MACE-MPA-0+D3(BJ) (machine-learned potential) predicts that In6 Ir1 O12 in R-3 (+1% uniaxial strain along [0001], other dimensions held) has an energy relative to the unstrained cell of 0.867 meV/atom and a uniaxial stress, positive in tension of 2.185 GPa.

DFT (PBEsol) gives sodium yttrium chloride in R-3 a bulk modulus of 22 GPa.

hybrid DFT (HSE06) predicts that A-type lanthana (+1.2% shear strain between [0001] and [1-100]) has a computed band gap of 5.3 eV. Measurements on unstrained La2O3 (P-3m1) find a band gap of 6.0 eV.

DFT (PBEsol) gives Fe5 Ge2 in Ibam (+1% biaxial strain in the (001) plane) a net moment of 1.3 μB/atom.

EAM (force field) predicts that Ag1 Cu5 Ni2 in C2/m has a shear modulus (Hill average) of 26.58 GPa, a Young's modulus (Hill average) of 74.03 GPa, a Poisson's ratio (Hill average) of 0.393, a longitudinal speed of sound in a polycrystal of 4.082 km/s, a transverse speed of sound in a polycrystal of 1.716 km/s and an elastic Debye temperature of 249.1 K.

mBEEF gives Hf2 O8 V1 Zr1 in P-42m a volume of 11 Å³/atom.

DFT (PBEsol) gives SrMgAg5 in I-4m2 a density of states within about 0.2 eV of the Fermi level of 0.395 states/eV per atom, a shear modulus (Hill average) of 25.60 GPa, a Young's modulus (Hill average) of 68.63 GPa, an elastic constant C11 of 104.1 GPa, an elastic constant C12 of 67.50 GPa and an elastic constant C13 of 43.10 GPa.

DFT (r2SCAN) predicts that Co1 Ni2 Pt1 Si4 in I4mm (-1.2% biaxial strain in the (001) plane) has a strain normal to the (001) plane of 1.236 %.

rVV10 predicts that C<sub>2</sub>H<sub>6</sub>Cd in P2<sub>1</sub>/c has an energy of formation of -0.1 eV/atom.

DFT (r2SCAN) gives Cr2 Ta5 in R-3m (-0.75% biaxial strain in the (0001) plane) a density of states within about 0.2 eV of the Fermi level of 1.028 states/eV per atom, an energy relative to the unstrained cell of 1.893 meV/atom and a mean in-plane stress, positive in tension of -2.450 GPa.

DFT (LDA) gives Cr1 Ti2 in I4/mmm (+3% biaxial strain in the (001) plane) a volume of 14 Å³/atom.

DFT (PBEsol) gives a sheet of lead(II) iodide (-0.5% biaxial strain in its plane) an electron affinity of 3.8 eV.